DFT results

Calculations on K2CuIrH6 (space group P-3m1, No. 164) with TPSS yield a formation enthalpy of -0.2 eV/atom.
With PET-OMat-S (machine-learned potential), we obtain for Ti4Ga3Si5 (space group Cm, No. 8) a formation enthalpy of -0.5 eV/atom.